With r²SCAN+U+rVV10, we obtain for the (001) facet of LaNi₄Sb₃O₁₂ [P1] (remark: may be polar) a specific surface energy of 1.35 J/m^2.
Calculations on the (101̄0) facet of Hf₄C₃As [P6₃/mmc] with r2SCAN yield a specific surface energy of 2.05 J/m^2.
Calculations on the (100) surface of Ti5P3 [Pnma] with r2SCAN yield a specific surface energy of 1.82 J/m^2.
With r²SCAN+rVV10, we obtain for the (210) surface of ZnBeSi2N4 [Pc] a specific surface energy of 2.53 J/m^2.
With r2SCAN, we obtain for the (210) surface of Ca3SbN [Pm-3m] a specific surface energy of 1.10 J/m^2.
With r²SCAN+rVV10, we obtain for the (012) facet of Ca₃Ag₃Zn₈ [Immm] a specific surface energy of 1.12 J/m^2.
With r²SCAN+rVV10, we obtain for the (110) surface of half-Heusler NbCoSb [F-43m] a specific surface energy of 1.34 J/m^2.
With r2SCAN, we obtain for the (120) surface of NbMoC [Fdd2] a specific surface energy of 2.79 J/m^2.